formula & symmetry & functional & cell volume per atom [A^3/atom] \\
\hline
YLi2Sn2 & P4/nmm & PET-OMat-S (machine-learned potential) & 22 \\
CoPt$_3$Sc$_4$ & Pmm2, no. 25 & PBEsol & 18 \\